compound; symmetry; theory; remark; result
Zn2VO3(PO4); Cm, #8; DFT-r2SCAN; -; "highest phonon frequency 1132 cm-1; highest longitudinal phonon frequency at gamma 1132 cm-1; mean phonon frequency 427 cm-1; Debye temperature of the mean phonon frequency 819 K; widest phonon gap 143 cm-1; zero point energy 79.4 meV/atom"
KZn4Sb3O12; R3; DFT-r2SCAN; -; "highest phonon frequency 732 cm-1; highest longitudinal phonon frequency at gamma 723 cm-1; mean phonon frequency 357 cm-1; Debye temperature of the mean phonon frequency 684 K; widest phonon gap 20 cm-1; zero point energy 66.3 meV/atom"
Pr2SiO4(CN2); P-1, #2; DFT-r2SCAN; -; "highest phonon frequency 2130 cm-1; highest longitudinal phonon frequency at gamma 2130 cm-1; mean phonon frequency 473 cm-1; Debye temperature of the mean phonon frequency 907 K; widest phonon gap 716 cm-1; zero point energy 88.0 meV/atom"
SnN2; Pa-3; DFT-r2SCAN; -; "highest phonon frequency 880 cm-1; mean phonon frequency 450 cm-1; Debye temperature of the mean phonon frequency 862 K; widest phonon gap 218 cm-1; zero point energy 83.6 meV/atom; isochoric specific heat at 298 K 0.344 J/(g K)"
BaYCuS3; Cmcm; DFT-r2SCAN; -; "highest phonon frequency 333 cm-1; highest longitudinal phonon frequency at gamma 333 cm-1; mean phonon frequency 173 cm-1; Debye temperature of the mean phonon frequency 333 K; widest phonon gap 14 cm-1; zero point energy 32.3 meV/atom"
Lu4Hf3O12; P-1, #2; DFT-r2SCAN; -; "highest phonon frequency 756 cm-1; mean phonon frequency 335 cm-1; Debye temperature of the mean phonon frequency 643 K; widest phonon gap 23 cm-1; zero point energy 62.3 meV/atom; isochoric specific heat at 298 K 0.260 J/(g K)"
Cs2AgBiCl6 double perovskite; Fm-3m, #225; r²SCAN+rVV10; -; "highest phonon frequency 286 cm-1; mean phonon frequency 100 cm-1; Debye temperature of the mean phonon frequency 193 K; widest phonon gap 46 cm-1; zero point energy 18.7 meV/atom; isochoric specific heat at 298 K 0.305 J/(g K)"
BaAlBO4; Cm; DFT-r2SCAN; -; "highest phonon frequency 1068 cm-1; highest longitudinal phonon frequency at gamma 1058 cm-1"
ordered Cd0.75Zn0.25O; Pmn21, #31; DFT-r2SCAN; may be too low, without LO-TO splitting; highest phonon frequency 526 cm-1
CdMoTeO6; P-421m; r²SCAN+rVV10; -; "highest phonon frequency 974 cm-1; highest longitudinal phonon frequency at gamma 974 cm-1; mean phonon frequency 349 cm-1; Debye temperature of the mean phonon frequency 669 K; widest phonon gap 109 cm-1; zero point energy 64.9 meV/atom"
Cu2CdO4; I41/a; DFT-r2SCAN; -; "highest phonon frequency 696 cm-1; mean phonon frequency 360 cm-1; Debye temperature of the mean phonon frequency 691 K; widest phonon gap 56 cm-1; zero point energy 67.0 meV/atom; isochoric specific heat at 298 K 0.437 J/(g K)"
Ag2FeSnS4; I-42m, #121; DFT-r2SCAN; -; "highest phonon frequency 343 cm-1; highest longitudinal phonon frequency at gamma 335 cm-1; mean phonon frequency 177 cm-1; Debye temperature of the mean phonon frequency 340 K; widest phonon gap 29 cm-1; zero point energy 33.0 meV/atom"
Na5Al(PO4)2F2; P-3, #147; DFT-r2SCAN; -; "highest phonon frequency 1168 cm-1; highest longitudinal phonon frequency at gamma 1168 cm-1; mean phonon frequency 409 cm-1; Debye temperature of the mean phonon frequency 784 K; widest phonon gap 304 cm-1; zero point energy 76.0 meV/atom"
CrGeTe3; R-3, #148; r²SCAN+rVV10; may be too low, without LO-TO splitting; highest phonon frequency 295 cm-1
HfNbO4; P21/c, #14; DFT-r2SCAN; "has imaginary modes; may be too low, without LO-TO splitting"; highest phonon frequency 755 cm-1
LiFeSi2O6; P21/c, #14; r²SCAN+U; -; "highest phonon frequency 1154 cm-1; highest longitudinal phonon frequency at gamma 1154 cm-1; mean phonon frequency 483 cm-1; Debye temperature of the mean phonon frequency 927 K; widest phonon gap 51 cm-1; zero point energy 89.8 meV/atom"